When AlGaSb$_{2}$(001) with a MoSi$_{2}$ overlayer is calculated with r²SCAN with HSE06 band edges (remark: this method failed a lab check: a barrier's change between two contacts on one III–V crystal; this method failed a lab check: a barrier's change between two nitrides or other such compounds on Si or Ge), the p-type SBH is 0.25 eV.
We ran r²SCAN+rVV10 with HSE06 band edges on a WN(0001) [P$\bar{6}$m2]/BaMg$_{2}$Bi$_{2}$(0001) [P$\bar{3}$m1] Schottky contact (remark: this method failed a lab check: a barrier's change between two metals on one substrate) and found that its p-type SBH is 0.35 eV.
When Ge(110) with a TiSb overlayer is calculated with r²SCAN with HSE06 band edges (remark: this method failed its lab check), the p-type SBH is 0.16 eV.
When the a-Sc$_{0.8}$Ba$_{0.2}$O$_{1.4}$–GaN interface is calculated with r²SCAN with hybrid band edges (remark: a learned potential made the glass; this method missed its lab check), the hole barrier height is 0.539 eV.
When a RuAl(110) [Pm$\bar{3}$m]/GeTe(11$\bar{2}$0) [R3m] Schottky contact is calculated with r²SCAN+rVV10 with HSE06 band edges (remark: this method failed a lab check: a barrier's change between two metals on one substrate), the p-type SBH is 0.10 eV.
When an Ag(111) [Fm$\bar{3}$m]/GeTe(11$\bar{2}$0) [R3m] Schottky contact is calculated with r²SCAN+rVV10 with HSE06 band edges (remark: this method failed a lab check: a barrier's change between two metals on one substrate), the p-type SBH is 0.13 eV.
We ran r²SCAN with hybrid band edges on the a-Ca$_{0.7}$Si$_{0.3}$O$_{1.11}$N$_{0.12}$–InP interface (remark: a learned potential made the glass; this method failed its lab check) and found that its hole barrier height is 1.272 eV.
We ran r²SCAN+rVV10 with HSE06 band edges on an Au(111) [Fm$\bar{3}$m]/GeTe(11$\bar{2}$0) [R3m] Schottky contact (remark: this method failed a lab check: a barrier's change between two metals on one substrate) and found that its p-type SBH is -0.05 eV.